SiH2Cl2 on zincblende ZnS(110), H2S coverage one per top Zn with 1/3 dissociative (SH + H), not dissociated, surface concentration 0.82E14 cm-2; r2SCAN+rVV10; shortest non-bonded adsorbate Si to surface S distance 3.46 angstrom; largest change in silicon-chlorine bond length on adsorption 0.022 angstrom; largest change in silicon-hydrogen bond length on adsorption -0.003 angstrom